Calculated properties

Calculations on the elementary step cyclo[C(C)CHCHCHCH]* → cyclo[C(C)CCHCHCH]* + H* on the Rh(211) surface with optB88-vdW//rev-vdW-DF2 (remark: the same calculation in rev-vdW-DF2 missed its lab check) yield an activation energy from the adsorbed reactant of 0.91 eV.